First-principles data

formula, symmetry, system, method, remark, result
tetragonal Al4 Ge1 Ni1, No. 123, -, r2SCAN meta-GGA, -, lowest optical phonon at the zone centre (negative if imaginary) 131.2 cm⁻¹
SbP3O4F4, P1, -, r2SCAN+D3(BJ), -, lowest optical phonon at the zone centre (negative if imaginary) 34.55 cm⁻¹
rhombohedral trinickel disulphide, No. 155, -, HSE06 hybrid DFT, -, lowest optical phonon at the zone centre (negative if imaginary) 186.3 cm⁻¹
monoclinic Ca1 Na2 S1 Sn1 Te3, No. 8, "(100) in-plane biaxial strain of +3%, no out-of-plane cell relaxation", DFT (PBEsol), -, lowest optical phonon at the zone centre (negative if imaginary) 28.68 cm⁻¹
IrPt2Ni, Pmmm, -, r2SCAN meta-GGA, doubtful, lowest optical phonon at the zone centre (negative if imaginary) 63.71 cm⁻¹
YCuSTe, R-3m, -, HSE06 hybrid DFT, -, lowest optical phonon at the zone centre (negative if imaginary) 28.52 cm⁻¹
orthorhombic Ca2 Cl5 Rb1, No. 71, at 6 GPa, r2SCAN+D3(BJ), -, lowest optical phonon at the zone centre (negative if imaginary) 89.31 cm⁻¹; mean electronic relative permittivity 3.039; long-wavelength refractive index (mean over directions) 1.743
tetragonal Hf1 Pt2 Sr1, No. 123, -, HISS, -, lowest optical phonon at the zone centre (negative if imaginary) 69.59 cm⁻¹